r2SCAN+D3(BJ) gives Ca2CuZn (R3m) an elastic modulus C13 of 18.60 GPa, an elastic modulus C33 of 33.00 GPa, an elastic modulus C44 of 10.86 GPa and a Poisson's ratio (Hill) of 0.342.

HSE06 gives Sb1 Sc2 Se1 (R3̄m, rhombohedral) an elastic modulus C13 of 57.33 GPa, an elastic modulus C33 of 127.7 GPa, an elastic modulus C44 of 64.35 GPa, a Poisson's ratio (Hill) of 0.244, a speed of sound (longitudinal, polycrystalline) of 5.181 km s⁻¹ and a transverse wave speed c_T in a polycrystalline solid of 3.014 km s⁻¹.

PBEsol gives sodium indium tungstate (NaInW₂O₈) (P3̄m1, trigonal) an elastic modulus C13 of 22.22 GPa, an elastic modulus C33 of 41.72 GPa, an elastic modulus C44 of 7.86 GPa, a Poisson's ratio (Hill) of 0.350, a speed of sound (longitudinal, polycrystalline) of 3.353 km s⁻¹ and a transverse wave speed c_T in a polycrystalline solid of 1.609 km s⁻¹.

HSE06 gives Mo1 Ni1 W2 (P4/mmm, tetragonal) an elastic modulus C13 of 282.7 GPa, an elastic modulus C33 of 300.8 GPa, an elastic modulus C44 of 154.5 GPa, a Poisson's ratio (Hill) of 0.405, a speed of sound (longitudinal, polycrystalline) of 4.912 km s⁻¹ and a transverse wave speed c_T in a polycrystalline solid of 1.964 km s⁻¹.